Calculations on MnNa2F6 [Fm-3m, cubic] with PET-OMat-S (machine-learned potential) yield a volume of 13.2 Å³ per atom.